[DFT (r2SCAN)] Ca₂Pd₄As₃ [I-4m2, tetragonal]: incompressibility = 98 GPa
[r2SCAN+rVV10] ZnIn2S4 [R3m], (0001) surface (remark: may be polar): γ_surf = 0.34 J m⁻²
[hybrid DFT (HSE06)] AgCdGaTe₃ [Cm, monoclinic]: maximum directional lattice thermal conductivity κ_lat at room temperature (BTE with HSE06 force constants) = 2.45 W m⁻¹ K⁻¹, increase in lattice thermal conductivity on isotopic purification at room temperature (HSE06) = 0.58 %
[hybrid DFT (HSE06)] Rb₂NaNbS₄ [Fddd, orthorhombic]: calculated direct band gap = 3.40 eV